Computed values

Si: silicon with 1 As added and 3 Si removed, in charge state −1, structure 2e1715 was studied in r²SCAN, where its energy change from the start equals -1.01 eV.